DFT results

DFT-r2SCAN predicts that MgAgGa$_4$ (P2/m, no. 10) has a width of hyperbolic range of 0.00 eV and a mean interband ε2 from 800 to 2500 nm of 64. DFT-r2SCAN gives Fe5Sn (P-3m1) a width of hyperbolic range of 0.00 eV and a mean interband ε2 from 800 to 2500 nm of 32. DFT-r2SCAN predicts that CaMg$_3$In$_9$ (C2/m, no. 12) has a width of hyperbolic range of 0.00 eV and a mean interband ε2 from 800 to 2500 nm of 74. DFT-r2SCAN predicts that NiCu (R$\bar{3}$m, no. 166) has a width of hyperbolic range of 0.00 eV and a mean interband ε2 from 800 to 2500 nm of 49.